Within GGA-PBE, the (112̄0) Ga₂CO surface [No. 156] (6.7 Å film) (remark: doubtful) is found to have a D(E) averaged from about 0.2 eV below to about 0.2 eV above EF of 0.079 states/eV per atom.

the (0001) Pt₂Ga₃ surface [No. 164] (20.9 Å film) was studied in GGA-PBE, where its D(E) averaged from about 0.2 eV below to about 0.2 eV above EF equals 0.224 states/eV per atom.

Within RPBE, a (11-20) film of TaN (about 7 Å thick, with Nb for the outermost Ta) is found to have a D(E) averaged from about 0.2 eV below to about 0.2 eV above EF of 0.514 states/eV per atom.

A (110) film of Hf₂PtCu (about 9 Å thick, with Au for the outermost Cu) was studied in GGA-PBE, where its D(E) averaged from about 0.2 eV below to about 0.2 eV above EF equals 0.848 states/eV per atom.

Within GGA-PBEsol, the (101̄0) TaVC₂ surface [No. 166] (4.4 Å film) is found to have a D(E) averaged from about 0.2 eV below to about 0.2 eV above EF of 0.728 states/eV per atom.

layered LiTiO₂ [No. 166] was studied in r²SCAN, where its D(E) averaged from about 0.2 eV below to about 0.2 eV above EF equals 0.424 states/eV per atom and its average electron speed at the Fermi level equals 3.615 10⁵ m/s.

the (1 0 0) HfCoNiSi₂ surface [No. 119] (7.4 Å film) was studied in GGA-PBEsol, where its D(E) averaged from about 0.2 eV below to about 0.2 eV above EF equals 0.755 states/eV per atom.

the (0 0 1) PdSe₂ surface [No. 205] (6.3 Å film) was studied in GGA-PBE, where its D(E) averaged from about 0.2 eV below to about 0.2 eV above EF equals 0.244 states/eV per atom.

the (0001) Cu₃Sn surface [No. 194] (8.4 Å film) was studied in DFT-LDA, where its D(E) averaged from about 0.2 eV below to about 0.2 eV above EF equals 0.275 states/eV per atom.

Within GGA-PBE, the (1 0 0) Ni₃IrGe₂Si₂ surface [No. 107] (4.6 Å film) (remark: doubtful) is found to have a D(E) averaged from about 0.2 eV below to about 0.2 eV above EF of 0.437 states/eV per atom.

Within GGA-PBE, a (100) film of TiSi (about 7 Å thick, with Zr for the outermost Ti) is found to have a D(E) averaged from about 0.2 eV below to about 0.2 eV above EF of 0.585 states/eV per atom.

Within r²SCAN, the (001) surface of NbGe2 [I4/mmm] (8.5 Å film) is found to have a D(E) averaged from about 0.2 eV below to about 0.2 eV above EF of 0.356 states/eV per atom.